Task: estimate the SevenNet-0 (machine-learned potential) result for Cd₂HfSnO₆ [R3, rhombohedral].
Answer: formation energy per atom -2.01 eV per atom

Task: estimate the WC result for SnHf₃Se₈ [P-4, tetragonal] (remark: doubtful: it includes the strain energy of another functional's geometry).
Answer: formation energy per atom -0.75 eV per atom

Task: estimate the PBEsol result for Nb2S5 [Pmm2].
Answer: formation energy per atom -0.62 eV per atom

Q: What does SevenNet-l3i5 (machine-learned potential) give for NiW₂ [Fm-3m, cubic]?
A: The formation energy per atom is 0.68 eV per atom.

Q: What does LDA give for Li₂TaNbSe₆ [R3, rhombohedral] (remark: doubtful: it includes the strain energy of another functional's geometry)?
A: The formation energy per atom is -0.74 eV per atom.

Task: estimate the revTPSS result for Rb₆OBr₄ [R-3c, rhombohedral] (remark: doubtful: it includes the strain energy of another functional's geometry).
Answer: formation energy per atom -1.64 eV per atom

Task: estimate the PET-OMat-S (machine-learned potential) result for CdTiCl6 [R-3m] (remark: doubtful: it includes the strain energy of another functional's geometry).
Answer: formation energy per atom -1.51 eV per atom

Q: What does SevenNet-0 (machine-learned potential) give for SnO [Cmce, orthorhombic] (remark: doubtful: it includes the strain energy of another functional's geometry)?
A: The formation energy per atom is -1.21 eV per atom.
As measured, SnO (tetragonal, P4/nmm) has a formation enthalpy of -286 kJ/mol.

Q: What does PBE give for NiFe [R-3m, rhombohedral]?
A: The formation energy per atom is -0.01 eV per atom.

Task: estimate the PBE result for Ir₂PtNiSi₄ [Pm, monoclinic].
Answer: formation energy per atom -0.66 eV per atom

Q: What does WC give for ordered Hf₀.₂₅Zr₀.₇₅O₂ [P2, monoclinic] (remark: doubtful: it includes the strain energy of another functional's geometry)?
A: The formation energy per atom is -3.50 eV per atom.

Q: What does PBE give for Mg2Zn3S4Se [R3m] (remark: doubtful: it includes the strain energy of another functional's geometry)?
A: The formation energy per atom is -1.02 eV per atom.